clean InP(001)-2×4 with mixed dimers, neutral Te atom on P's site, 2.77 nm² cell / r²SCAN+rVV10 (remark: this method missed its lab check) / segregation energy from the seventh atomic layer to the top atomic layer (negative if favourable): -1.21 eV / segregation energy from the seventh atomic layer to the third atomic layer (negative if favourable): -0.62 eV / segregation energy from the seventh atomic layer to the fifth atomic layer (negative if favourable): -0.20 eV
clean (001) surface of GaAs in the β2(2×4) structure, neutral C atom on As's site, periodic surface cell, 2.55 nm² / rev-vdW-DF2//r²SCAN+rVV10 (remark: r2SCAN+rVV10 missed its lab check; a carrier lies partly on the slab's underside; may include the trapping of the dopant's carrier) / segregation energy from the seventh atomic layer to the top atomic layer (negative if favourable): 0.60 eV / segregation energy from the seventh atomic layer to the third atomic layer (a fourfold site) (negative if favourable): -0.15 eV / segregation energy from the seventh atomic layer to the third atomic layer (a threefold site next to one anion) (negative if favourable): 0.59 eV / segregation energy from the seventh atomic layer to the fifth atomic layer (negative if favourable): 0.10 eV
clean (2×4)-reconstructed (001) surface of InP with mixed dimers, neutral Sb atom on P's site, periodic surface cell, 2.77 nm² / r²SCAN+rVV10 (remark: this method missed its lab check) / segregation energy from the seventh atomic layer to the top atomic layer (negative if favourable): -0.82 eV / segregation energy from the seventh atomic layer to the third atomic layer (negative if favourable): -0.38 eV / segregation energy from the seventh atomic layer to the fifth atomic layer (negative if favourable): -0.12 eV